DFT (r2SCAN) predicts that Ti3NbFe2 in P4/mmm has a second-order elastic constant C11 of 222 GPa, a second-order elastic constant C12 of 48.2 GPa, a second-order elastic constant C13 of 76.2 GPa, a second-order elastic constant C33 of 227 GPa, a second-order elastic constant C44 of 71.5 GPa and a second-order elastic constant C66 of 44.4 GPa. DFT (r2SCAN) predicts that orthorhombic BaCaZr2O6 in Cmmm, orthorhombic has a second-order elastic constant C11 of 294 GPa, a second-order elastic constant C12 of 63.1 GPa, a second-order elastic constant C13 of 94.3 GPa, a second-order elastic constant C22 of 272 GPa, a second-order elastic constant C23 of 101 GPa and a second-order elastic constant C33 of 347 GPa. r2SCAN+rVV10 gives orthorhombic La3IrS2 in Immm, orthorhombic a second-order elastic constant C11 of 132 GPa, a second-order elastic constant C12 of 47.6 GPa, a second-order elastic constant C13 of 65.2 GPa, a second-order elastic constant C22 of 116 GPa, a second-order elastic constant C23 of 56.4 GPa and a second-order elastic constant C33 of 120 GPa. DFT (r2SCAN) predicts that monoclinic GaAl2(PO4)3 in C2, monoclinic has a second-order elastic constant C11 of 67.7 GPa, a second-order elastic constant C12 of 14.5 GPa, a second-order elastic constant C13 of 19.2 GPa, a second-order elastic constant C22 of 68.1 GPa, a second-order elastic constant C23 of 17.7 GPa and a second-order elastic constant C33 of 95.6 GPa.